According to r2SCAN meta-GGA, BaMg(SO4)2 in P-3m1 has a magnetic moment of 0.00 μB/atom.

At the r2SCAN meta-GGA level, LiLuSn in P63mc shows a magnetic moment of 0.00 μB/atom.

At the HSEsol level, KCuTe in P63/mmc shows a magnetic moment of 0.00 μB/atom.

At the r2SCAN meta-GGA level, Rb2BaHfGe2O8 in P-3m1 shows a magnetic moment of 0.00 μB/atom.